Simulation summary

compound	symmetry	case	method	remark	calculated electronic band gap [eV]
Ag$_5$CuSr$_6$Zn$_6$	P$\bar{6}$2m, hexagonal	-	HSE12s	-	0.00
BiSbU	P4/nmm, tetragonal	-	PBEsol+SOC	-	0.00
CdLi$_2$Se$_2$SiTe$_2$	C2, monoclinic	-	hybrid DFT (HSE06)	-	2.38
CoGe$_3$Pr	I4mm, tetragonal	-	PBEsol+SOC	-	0.00
CV$_3$	-	(100)-oriented film, thickness ~8 Å, W replacing the outermost V atoms	GAM	-	0.00
CaNb$_2$Pt$_2$	Fmmm, orthorhombic	-	hybrid DFT (HSE06)	-	0.00
S$_5$Sc$_8$SeSn$_2$	Immm, orthorhombic	-	HISS	-	0.00
Pt2Al	-	(100) film, about 11 Å thick, with Au for the outermost Pt	DFT (PBEsol)	-	0.00
Ca$_6$SeTe$_5$	C2/m, monoclinic	(010) slab, 19.8 Å thick film	HISS	-	2.43
Ag$_3$CsSe$_2$	C2/m, monoclinic	(100) slab, 15.2 Å thick film	hybrid DFT (HSE06)	-	0.92
Au$_2$La$_8$Pt	C2/m, monoclinic	(110) slab, 15.0 Å thick film	HSE12s	-	0.00
NbW	P4/nmm	(001) surface, 12.9 Å film	hybrid DFT (HSE06)	-	0.00
GaInMg$_2$Zn$_4$	P$\bar{1}$, triclinic	-	DFT (PBEsol)	doubtful: it relaxed to a cell whose proportions differ from the given one's by over 8%	0.00
Mn$_2$Si$_2$Y	I4/mmm, tetragonal	(100) slab, 5.8 Å thick film	hybrid DFT (HSE06)	-	0.00
InPd$_2$	Pnma, orthorhombic	-	WC	-	0.00
Y4Ga2O	I4/mmm	(100) surface, 6.7 Å film	DFT (r2SCAN)	-	0.00